Q: What does DFT-LDA give for Ti4FeNi (P4/mmm)?
A: The near-Fermi-level density of states (DOS, window half-width ≈ 0.2 eV) is 0.947 states/eV per atom.